K6OCl4 (R-3c) by r2SCAN+rVV10 => average volume of potassium atoms by Bader partitioning 21.3 Å^3, average volume of oxygen atoms by Bader partitioning 18.6 Å^3, average volume of chlorine atoms by Bader partitioning 38.8 Å^3
SrNiCuAl5 (Imm2) by r2SCAN meta-GGA => bulk elastic modulus 84 GPa
OsOBr2 (Immm) by HSE06 hybrid DFT => calculated VBM–CBM gap 1.70 eV
Y2ScMg3 (P4/mmm) by r2SCAN meta-GGA => ε2 at 0.5 eV excluding the intraband (Drude) term 38, ε2 at 0.75 eV excluding the intraband (Drude) term 21, ε2 at 1 eV excluding the intraband (Drude) term 16, ε2 at 1.25 eV excluding the intraband (Drude) term 20, ε2 at 1.5 eV excluding the intraband (Drude) term 22, ε2 at 2 eV excluding the intraband (Drude) term 17
BaFe(AsO4)2 (C2/m) by HSE06 hybrid DFT => largest absolute integrated magnetization in any Fe atomic sphere 3.35 Bohr magnetons
Tl2YPaSe4 (P2/m) by HSE06 hybrid DFT => calculated VBM–CBM gap 0.00 eV
Y5Pd2Sn (I4/mcm) by r2SCAN meta-GGA => N(EF) including spin-orbit coupling 0.89 per eV per atom
Lu5Y11O24 (P1) by r2SCAN meta-GGA => bulk elastic modulus 154 GPa
Hf4C2O (C2/m) by r2SCAN meta-GGA => real part of the dielectric function at 633 nm 3.9, ε″(633 nm) 16
InSbF6 (C2/m) by r2SCAN meta-GGA => conduction-band effective mass 0.61 m_e
CsKPtP2 (Cmcm) by r2SCAN+rVV10 => average Cs Bader charge 0.74 e, average K Bader charge 0.78 e, average Pt Bader charge -0.44 e, average P Bader charge -0.54 e
FrTl5I6 (C2/m) by r2SCAN+rVV10 => minimum thallium–iodine bond distance d_min 3.38 Å, minimum francium–iodine bond distance d_min 3.73 Å